First-principles data

| crystal | space group | system | experiment | functional | remark | formation energy [eV/atom] |
|---|---|---|---|---|---|---|
| Si$_5$O$_6$ | #14 | - | - | DFT (PBEsol) | doubtful: it includes the strain energy of another functional's geometry | -1.95 |
| PtSSe | #186 | - | - | PET-OMat-S (machine-learned potential) | doubtful: it includes the strain energy of another functional's geometry | 0.12 |
| ordered Mg$_{0.2}$Zn$_{0.8}$S | #160 | - | - | r2SCAN+D3(BJ) | doubtful: it includes the strain energy of another functional's geometry | -1.13 |
| Bi$_2$FeAlO$_6$ | #12 | - | - | WC | doubtful: it includes the strain energy of another functional's geometry | -1.62 |
| NaCsNbSe$_2$ | #156 | - | - | DFT (PBEsol) | doubtful: it includes the strain energy of another functional's geometry | -0.57 |
| BiInGa$_2$O$_6$ | #148 | R$\bar{3}$-ordered, unlike-pair fraction 100% | - | SevenNet-l3i5 (machine-learned potential) | - | -1.53 |
| ZnSiP2 | P3m1 | - | ZnSiP2 (I-42d): formation enthalpy -123.9 kJ/mol | DFT (PBE) | - | -0.18 |
| LuPb$_2$TaO$_6$ | #146 | - | - | DFT-LDA | doubtful: it includes the strain energy of another functional's geometry | -2.54 |
| Bi$_3$Sb$_3$Se$_4$S$_2$ | #156 | - | - | PBEsol+D3(BJ) | doubtful: it includes the strain energy of another functional's geometry | -0.23 |
| VHfS$_2$Se$_2$ | #164 | - | - | WC | doubtful: it includes the strain energy of another functional's geometry | -1.09 |
| MnFeAs2O7 | C2 | - | - | PBE+U | - | -1.80 |
| SiO$_2$ | #180 | - | SiO2 (low quartz (α), P3121): formation enthalpy -910.7 kJ/mol, or -3.1463 eV/atom (298 K) | r2SCAN meta-GGA | doubtful: it includes the strain energy of another functional's geometry | -2.92 |
| HfW$_2$O$_6$ | #5 | - | - | DFT (PBEsol) | - | -2.17 |
| TiO$_2$ | #62 | - | TiO2 (rutile, P42/mnm): formation enthalpy -219 kcal/mol (298 K) | SevenNet-0 (machine-learned potential) | - | -3.08 |
| Sc$_3$Ge$_2$Cl | #164 | - | - | AM05 | - | -0.93 |
| MgHf2O5 | Cmcm | - | - | WC | doubtful: it includes the strain energy of another functional's geometry | -3.32 |